Calculated properties

non-crystalline InGaZnO$_4$ formed by cooling at 3 kelvin per picosecond, Zn atom (neighbours O at 1.90, 1.92, 2.02 and 2.41 Å; nearest metal In at 3.01 Å; 2.5 Å from the defect) at an O vacancy (charge +2; the missing O was bonded to 2 In and 1 Zn; nearest metals In at 2.2 Å, Zn at 2.5 Å, Ga at 2.9 Å, In at 3.4 Å and Zn at 3.5 Å) | HSE06 on r2SCAN geometries (remark: such values missed their lab check; a learned potential made the glass) | quadrupole coupling C_Q of ⁶⁷Zn 40.3 MHz | field-gradient asymmetry η 0.83